With r2SCAN+rVV10, we obtain for a slab model of the monoclinic HfO2 (111) surface (P21/c, free-standing, 5 cation layers) (HCl coverage of 3 per 49 Å² on each side) (remark: not checked against measurements) a surface energy per unit area (mean of both faces, relative to the crystal and free HCl at 0 K) of 0.11 J m-2 and an energy with respect to the bulk monoclinic (P21/c) phase and isolated HCl at 0 K of 32.3 meV per cation. Calculations on an O atom (bonded to 1 In, 2 Ga and 1 Zn; to 1 In and 2 Ga without the defect; 3.41 Å from the defect) at an O vacancy (charge 0; the missing O was bonded to 1 Ga and 2 Zn; nearest metals Zn at 1.5 Å, Ga at 1.7 Å, Zn at 1.9 Å, Ga at 3.2 Å and In at 3.6 Å) in a-InGaZnO (In:Ga:Zn = 1:4:1) with HSE06 on r2SCAN geometries (remark: such values missed their lab check; a learned potential made the glass; includes a lasting rearrangement of the glass) yield a nuclear quadrupole coupling constant C_Q of ¹⁷O of 4.13 MHz. With rev-vdW-DF2 on r2SCAN+rVV10 geometries, we obtain for the reaction Nb-O + HBr → Nb-Br + H-O of one molecule with one Nb-O bond in vitreous Nb2O5 (lowest value found among bonds of this type) (remark: the same calculation in r2SCAN+rVV10 missed its lab check on reaction energies; a learned potential made the glass; the search is unsure in glasses with a metal; the attacked bond doesn't fully break) a reaction energy relative to the gas-phase molecule and the pristine glass (negative = exothermic) of -0.98 eV. Calculations on a zero-bias MIM junction of FE Hf0.5Zr0.5O2(111) (Pca2_1) with Ru(0001) on both sides (6 cation layers thick, ordered cation sublattice, hcp Ru matched to the film's in-plane cell, single-domain model with abrupt interfaces, polarization taken relative to cubic fluorite, Pt-substituted first electrode plane at the top interface, polarization pointing toward that interface) with PBEsol on r2SCAN+rVV10 geometries (remark: not checked against measurements) yield a change of the top interface's conduction-band barrier relative to the unmodified interface of 0.08 eV. Calculations on the reaction (CH3)3CNH2* → CH3C(CH3)CH3* + NH2* on Hf/N-terminated HfN(100) with harmonic transition-state theory on rev-vdW-DF2 (remark: this method missed its lab check on barriers) yield a log10 k_fwd (s⁻¹) at 200 °C of 1.0, a log10 k_fwd (s⁻¹) at 300 °C of 3.2, a log10 k_fwd (s⁻¹) at 400 °C of 4.7, a log10 of the reverse rate constant in s⁻¹ at 300 °C, per site at unit coverages of -4.5 and a log10 of the reactive sticking coefficient at 300 °C of -3.2. Calculations on fluorine hopping between interstitial positions in Re in P63/mmc, no. 194 (highest-energy TS for 3D migration, F neighbors: 4 Re) with r²SCAN yield a Bader charge on F of -0.78 e and a V_Bader(F) of 7.1 Å3. With ωB97M-V/C-PCM//B3LYP-D4, we obtain for In-N bond breaking by acid hydrolysis (H3O⁺, aqueous) in the In(OH)F(H2O)-NHIn(OH)2(H2O) cluster model of InN (3 more waters included explicitly, 1 mol dm⁻³ etchant, proceeds by hydrolysis) (remark: this method missed its lab check; includes the metal's uptake of water; the metal may hold too few waters; forms with a further bridge, which can be much lower, were left out) a ΔG(separated reactants → reactant complex) at 25 °C of -99.8 kJ mol⁻¹, a relative free energy of the transition state with respect to the separated reactants, In-N scission and H transfer at 25 °C of -12.1 kJ mol⁻¹ and a product-complex free energy at 25 °C, referenced to the free reactants of -113.7 kJ mol⁻¹. With r2SCAN+rVV10, we obtain for antipolar ZrO2 (orthorhombic, Pbca, No. 61) with site occupancies of 6.25% Nb (cation) and 3.12% N (anion) (no applied stress, one SQS realization with cell contents Zr30Nb2O62N2) (remark: not checked against measurements) an energy relative to the polar o-phase (Pca2_1) of -10.1 meV per formula unit. Calculations on polar o-ZrO2 with 6.25% of the cations replaced by Nd and 1.56% of the O sites left vacant as compensation ((001) film, -2% biaxial strain, Zr30Nd2O63 SQS cell, single domain, axis 1 = long axis, axis 3 ∥ P (fluorite reference)) with r2SCAN+rVV10 (remark: not checked against measurements) yield an e33 piezoelectric coefficient of -1.26 C/m2, an e31 piezoelectric coefficient of -0.89 C/m2, an e32 piezoelectric coefficient of -2.30 C/m2, an e15 piezoelectric coefficient of -0.03 C/m2 and an e24 piezoelectric coefficient of 0.84 C/m2. With PBEsol on r2SCAN geometries, we obtain for vacancy-assisted iron migration in CoSi2 in Fm-3m, no. 225 (substituting for Co, as a complex with a vacant Co site) (remark: not checked against measurements) a solute–vacancy binding energy (positive = attractive) of 0.08 eV. Calculations on Si–O bond cleavage in Si(OH)F2-OSiH3 (a cluster model of SiO2) by H3PO4 together with H3O⁺ in aqueous solution (3 additional explicit water molecules, 1 M preassociated etchant, associative pathway) with PBE0-D3(BJ)/SMD//B3LYP-D4 (remark: this method missed its lab check) yield a ΔG(separated reactants → reactant complex) at 25 °C of 23.6 kJ mol⁻¹, a free energy of the Si–O bond-forming transition state TS1 relative to the isolated reactants at 25 °C of 46.5 kJ mol⁻¹, a free energy of intermediate 1 (adduct) at 25 °C with respect to the separated reactants of 36.1 kJ mol⁻¹, a Gibbs free energy change from the isolated reactants to the second transition state (hydrogen transfer) at 25 °C of 60.9 kJ mol⁻¹, a second-intermediate free energy referenced to the free reactants (adduct, 25 °C) of 59.1 kJ mol⁻¹ and a Gibbs free energy of TS3 (Si-O bond cleavage) relative to the separated reactants at 25 °C of 63.5 kJ mol⁻¹. Calculations on a lone F adatom on an octahedrally coordinated (1T) PtS2 monolayer with PBEsol (remark: not checked against measurements) yield an adsorption energy referenced to the isolated gas-phase atom (negative if bound) of -2.290 eV.